DFT results

Task: estimate the LDA result for Ta4As5P3 (No. 1).
Answer: mixing enthalpy with respect to C2/m TaAs2 and C2/m TaP2 13.13 meV/atom